Computed values

| Crystal | Symmetry | Theory | Result |
|---|---|---|---|
| Na2Se2 | P63/mmc | the study of doping limits (r2SCAN+rVV10, against HSE06's band edges) | p-type doping limit above the VBM -0.52 eV |
| WSi2N4 | P63/mmc, No. 194 | the study of doping limits (r2SCAN+rVV10, against HSE06's band edges) | p-type doping limit above the VBM -1.03 eV; n-type doping limit below the conduction band minimum 0.58 eV; higher of the two doping limits, each measured into the gap from its band edge 0.58 eV |
| Be4Se3S | P63mc | the study of doping limits (r2SCAN, against HSE06's band edges) | p-type doping limit above the VBM -0.70 eV; n-type doping limit below the conduction band minimum 1.08 eV |
| Sr4Sc2O6Te | I4/mmm, No. 139 | the study of doping limits (r2SCAN+rVV10, against HSE06's band edges) | p-type doping limit above the VBM -0.39 eV; n-type doping limit below the conduction band minimum 0.05 eV |
| SrIn2Se4 | Pnma | the study of doping limits (r2SCAN+rVV10, against HSE06's band edges) | p-type doping limit above the VBM 0.18 eV; n-type doping limit below the conduction band minimum -0.48 eV |
| Cu2GaAlO4 | C2/c, No. 15 | the study of doping limits (r2SCAN, against HSE06's band edges) | p-type doping limit above the VBM -0.75 eV; n-type doping limit below the conduction band minimum 1.20 eV |
| KTaO3 | Pm-3m | the study of doping limits (r2SCAN, against HSE06's band edges) | p-type doping limit above the VBM 0.91 eV; n-type doping limit below the conduction band minimum -1.26 eV |
| Sn2GeO6 | Pbcn, No. 60 | the study of doping limits (r2SCAN, against HSE06's band edges) | p-type doping limit above the VBM 1.40 eV; n-type doping limit below the conduction band minimum -1.93 eV |
| chalcopyrite lithium gallium ditelluride | I-42d, No. 122 | the study of doping limits (r2SCAN, against HSE06's band edges) | p-type doping limit above the VBM 0.19 eV; n-type doping limit below the conduction band minimum 0.85 eV; lesser of the p-type doping limit above EV and the n-type doping limit below EC 0.19 eV |
| Ir2Si3S3 | R-3, No. 148 | the study of doping limits (r2SCAN+rVV10, against HSE06's band edges) | p-type doping limit above the VBM -0.90 eV; n-type doping limit below the conduction band minimum 0.83 eV; higher of the two doping limits, each measured into the gap from its band edge 0.83 eV |
| KTaN2 | R-3m, No. 166 | the study of doping limits (r2SCAN, against HSE06's band edges) | p-type doping limit above the VBM 0.93 eV; n-type doping limit below the conduction band minimum 0.37 eV; higher of the two doping limits, each measured into the gap from its band edge 0.93 eV |
| sodium cuprate(III) | C2/m, No. 12 | the study of doping limits (r2SCAN, against HSE06's band edges) | p-type doping limit above the VBM 0.27 eV; n-type doping limit below the conduction band minimum -1.19 eV |
| TiSiTe4 | Cmc21, No. 36 | the study of doping limits (r2SCAN+rVV10, against HSE06's band edges) | p-type doping limit above the VBM -0.27 eV; n-type doping limit below the conduction band minimum -0.05 eV |
| CsZn4Ga3Al2Te3Se9 | P1, No. 1 | the study of doping limits (r2SCAN+rVV10, against HSE06's band edges) | p-type doping limit above the VBM 1.06 eV; n-type doping limit below the conduction band minimum 1.19 eV; lesser of the p-type doping limit above EV and the n-type doping limit below EC 1.06 eV |
| ordered NaSe0.5S0.5 | P-6m2, No. 187 | the study of doping limits (r2SCAN+rVV10, against HSE06's band edges) | p-type doping limit above the VBM -0.51 eV |
| YSiTe3 | R-3, No. 148 | the study of doping limits (r2SCAN+rVV10, against HSE06's band edges) | p-type doping limit above the VBM 0.28 eV; n-type doping limit below the conduction band minimum -0.38 eV |
| CuPN2 | I-42d, No. 122 | the study of doping limits (r2SCAN, against HSE06's band edges) | p-type doping limit above the VBM -1.37 eV; n-type doping limit below the conduction band minimum 2.32 eV; higher of the two doping limits, each measured into the gap from its band edge 2.32 eV |
| ordered In0.8Ga0.2As | I-4, No. 82 | the study of doping limits (r2SCAN, against HSE06's band edges) | p-type doping limit above the VBM -0.57 eV; n-type doping limit below the conduction band minimum -1.12 eV |
| ordered GeTe0.5S0.5 | P63mc, No. 186 | the study of doping limits (r2SCAN+rVV10, against HSE06's band edges) | p-type doping limit above the VBM -0.72 eV; n-type doping limit below the conduction band minimum 0.48 eV |
| MoFeSn | F-43m, No. 216 | the study of doping limits (r2SCAN, against HSE06's band edges) | p-type doping limit above the VBM 0.30 eV; n-type doping limit below the conduction band minimum -0.40 eV |
| Si2SeS3 | C2 | the study of doping limits (r2SCAN+rVV10, against HSE06's band edges) | p-type doping limit above the VBM -0.73 eV; n-type doping limit below the conduction band minimum -0.72 eV; higher of the two doping limits, each measured into the gap from its band edge -0.72 eV |
| Na5Mg10In4GaTe20 | I-4, No. 82 | the study of doping limits (r2SCAN+rVV10, against HSE06's band edges) | p-type doping limit above the VBM 1.18 eV; n-type doping limit below the conduction band minimum 0.92 eV; lesser of the p-type doping limit above EV and the n-type doping limit below EC 0.92 eV |
| ZnSn(BO3)2 | R-3, No. 148 | the study of doping limits (r2SCAN, against HSE06's band edges) | p-type doping limit above the VBM 1.93 eV; n-type doping limit below the conduction band minimum 0.67 eV |
| hexagonal GaTe | P63/mmc | the study of doping limits (r2SCAN+rVV10, against HSE06's band edges) | p-type doping limit above the VBM -1.15 eV |